{"formula": "Ag solute at the (10-13)[1-210] STGB in hcp Ru", "case": "substituting for Ru, 1.5 solute atoms per nm²", "xc": "r²SCAN", "shortest Ag–Ru interatomic distance [Å]": 2.77, "Q_Bader of solute Ag [e]": -0.10, "change in grain boundary normal expansion with respect to the clean boundary [Å]": 0.04}